compound	functional	transition-state Ti–N bond length for the bond being broken [Å]	absolute value of the transition-state imaginary frequency, frozen slab [cm-1]	net charge on the adsorbate at the saddle point (Bader partitioning) [e]	ZPE correction to E_a,fwd [eV]
the reaction Ti(C6H6)2(NH3)* → Ti(C6H6)2* + NH3* on N/Ti-terminated TiN(100)	rev-vdW-DF2	3.00	129	-0.02	-0.05